r²SCAN predicts that monoclinic Sc₁₇CO₆N₁₀ in #12 has an incompressibility of 202 GPa.
full matrix elements in PBEsol, on HSE06's bands predicts that orthorhombic SiC in #55 (carriers: holes) has a full-matrix-element hole mobility of 280 cm2/V·s.
r2SCAN+rVV10 predicts that the (113) surface of BiSnSe2 in P4/mmm has a γ_surf of 0.2 J m⁻².
r²SCAN gives NaSmCoTaO6 in Pmn21 a density of 7.61 g cm⁻³ and an energy above the convex hull of competing phases of 49 meV/atom.